First-principles data

Calculations on ion-pair production in the gas phase (e + Te(SiH3)Cl → SiH3⁺ + TeCl⁻ + e) with PBE0-D3(BJ)//ωB97X-D3(BJ) (remark: not checked against measurements) yield a thermodynamic energy threshold E_thr at 0 K of 8.46 eV.
Calculations on the formation of IrH(CH2CHCH2)(OH)(CO)3 from Ir(CH2CHCH2)(CO)3 and H2O by gas-phase oxidative addition with ωB97M-V//ωB97X-D3(BJ) (remark: this method missed its lab check on activation energies) yield a ΔH‡ (298 K, singlet path, vs. separated reactants) of 187.4 kJ/mol.